First-principles data

Formula	Symmetry	System	Method	Remark	ΔEf [eV]
α-MgSO4	-	point defect Vac(Mg)^{0}, Mg-rich conditions	r2SCAN	-	10.24
TaVMn	Cmcm, no. 63	point defect Va(Ta)^{0}, Ta-rich conditions	r2SCAN	ends as Mn on Ta's site beside a vacancy of Mn	2.90
Nb5S8	P312, no. 149	point defect Vac(Nb)^{0}, 1a position, fractional coordinates 0, 0, 0, niobium-rich environment	r2SCAN+rVV10	-	2.06
Dy6Mn23	Fm-3m	neutral Mn vacancy, site 32f at 0.12 0.12 0.12, Mn-rich	r2SCAN	-	1.79
Hf3ZrO8	P-1, no. 2	point defect Vac(O)^{0}, 2i site at (0.05, 0.48, 0.62), O-rich conditions	r2SCAN	-	6.68
tetragonal Gd2Mo3O12	-	point defect Vac(Mo)^{0}, 4e site (0.21, 0.71, 0.64), under Mo-rich conditions	r2SCAN	-	11.59
Li2NbF6	P-31m, no. 162	point defect Vac(F)^{0}, F-rich conditions	r2SCAN	-	5.87
EuPdCd	Pnma, no. 62	point defect Vac(Cd)^{0}, Cd-rich conditions	r2SCAN	-	1.49
ScP3O9	Cc, no. 9	point defect Vac(P)^{0}, 4a position, fractional coordinates 0.25, 0.31, 0.26, phosphorus-rich environment	r2SCAN	-	11.39
PrAg2Ge2	I4/mmm	neutral Ag vacancy, Ag-rich	r2SCAN	-	0.56
Y5Ge2O12	C2/m, no. 12	point defect Vac(O)^{0}, under O-rich conditions, 8j site with fractional coordinates 0.16, 0.26, 0.58	r2SCAN	-	-0.32
FePd2Se2	Ibam, no. 72	point defect Vac(Fe)^{0}, Fe-rich conditions	r2SCAN	-	0.56
cubic Laves phase SrPt2	-	point defect Vac(Sr)^{0}, Sr-rich conditions	r2SCAN	-	2.00
LaIrSi3	I4mm, no. 107	point defect Vac(Si)^{0}, 2a position, fractional coordinates 0, 0, 0.59, silicon-rich environment	r2SCAN	-	1.83
Ba8HfTi7O24	I4mm, no. 107	point defect Vac(Ba)^{0}, Wyckoff 8c, x = 0.25, y = 0.25, z = 0.25, barium-rich	r2SCAN	-	9.22
Ca4Bi2O9	P-3c1, no. 165	point defect Vac(Ca)^{0}, Wyckoff position 4d (1/3, 2/3, 0.31), Ca-rich conditions	r2SCAN	-	9.82
B2 CoAl	-	point defect Vac(Co)^{0}, Co-rich conditions	r2SCAN	-	1.38
In6MoO12	R-3	neutral O vacancy, site 18f at 0.02 0.18 0.88, O-rich	r2SCAN	-	3.30
Ta2Pt3S8	Pbam	neutral Pt vacancy, site 2a at 0 0 0, Pt-rich	r2SCAN	-	2.85
CuV2O6	P-1	neutral O vacancy, site 2i at 0.08 0.87 0.75, O-rich	r2SCAN	-	3.32
CaIrF6	R-3, no. 148	point defect Vac(Ca)^{0}, Ca-rich conditions	r2SCAN	-	9.66
skippenite (Bi2TeSe2)	R-3m	neutral Te vacancy, Te-rich	r2SCAN+rVV10	-	2.15
Au2TiAl	Fm-3m, no. 225	point defect Vac(Ti)^{0}, Ti-rich conditions	r2SCAN	-	0.87
La2Mg16Ag	R3m	neutral Ag vacancy, Ag-rich	r2SCAN	-	1.35